crystal & space group & case & theory & result \\
\hline
WSiGe & P3$_2$12, trigonal & uniaxially strained by -1.5% along [0001] & DFT-r2SCAN & lattice parameter a 4.712 angstrom; length of lattice vector c 6.599 angstrom; density 11.17 g/cc; mean nearest-neighbour distance 2.580 angstrom; shortest W–neighbor distance in the first coordination shell 2.583 angstrom; longest W–neighbour distance in the first coordination sphere 2.763 angstrom \\
HfVS4 & - & sheet, -1.6% uniaxial strain in its plane, at right angles to a shortest lattice vector & DFT-PBE & lattice parameter a 3.465 angstrom; unit-cell parameter b 5.905 angstrom; mean nearest-neighbour distance 2.426 angstrom; geometric thickness (center to center of the outermost atoms) 2.974 angstrom; shortest Hf–neighbor distance in the first coordination shell 2.513 angstrom; longest Hf–neighbour distance in the first coordination sphere 2.517 angstrom \\
TaWTi$_2$N$_4$ & P3m1, trigonal & uniaxially strained by +2.4% along [0001] & DFT-PBEsol & lattice parameter a 2.862 angstrom; length of lattice vector c 22.67 angstrom; density 10.67 g/cc; mean nearest-neighbour distance 2.167 angstrom; shortest Ta–neighbor distance in the first coordination shell 2.207 angstrom; longest Ta–neighbour distance in the first coordination sphere 2.236 angstrom \\
CuAu-I-type GaAs$_{0.5}$Sb$_{0.5}$ & - & - & DFT-PBEsol & lattice parameter a 4.167 angstrom; length of lattice vector c 5.897 angstrom; density 5.452 g/cc; mean nearest-neighbour distance 2.524 angstrom \\